{"compound": "strontium azide (Sr(N3)2)", "space_group": "Fddd", "system": "compare: mixture", "method": "PBE against the same mixture", "PBE decomposition energy Ed (compound minus competing-phase mixture) [meV atom⁻¹]": 54}
{"compound": "Co2CrO6", "space_group": "C2/m", "system": "compare: mixture", "method": "PBE against the same mixture", "PBE decomposition energy Ed (compound minus competing-phase mixture) [meV atom⁻¹]": -18}